DFT results

r2SCAN+rVV10//rev-vdW-DF2 gives the reaction CCHCHCC* → CHCHC* + C2* on Al/Sc-terminated Al3Sc(111) (remark: not checked against measurements; the surface itself rearranges) a reaction energy E$_{rxn}$, non-interacting separate adsorbates of -0.17 eV. rev-vdW-DF2 predicts that the decomposition of surface-bound CH$_{2}$CHCHCH$_{2}$ to surface-bound CH$_{2}$CHCHCH and hydrogen adatom on Ru(0001) (remark: not checked against measurements) has a reaction energy E$_{rxn}$, non-interacting separate adsorbates of -0.31 eV. optB88-vdW//rev-vdW-DF2 gives the decomposition of surface-bound AlF$_{2}$ to surface-bound AlF and fluorine adatom on Ir(111) (remark: this method puts whole depositions too far uphill) a reaction energy E$_{rxn}$, non-interacting separate adsorbates of 1.12 eV. HSE06-D3(BJ)//r2SCAN+rVV10 gives the reaction O-[C4H12NSi]* + MoCl5 → O-MoCl4* + [C4H12NSi]Cl* at a full inhibitor layer of bis(dimethylamino)dimethylsilane (bound by SiMe2(NMe2)2 + H* → SiC4H12N* + C2H7N; 2.0 per nm²), less one molecule per cell, on amorphous TiO$_{2}$ surface bearing 4.1 OH groups per nm² (cell footprint 1.46 nm²) (remark: not checked against measurements; one patch of a glass that a learned potential made) an energy of the adsorbed products relative to the separated reactants of -1.21 eV.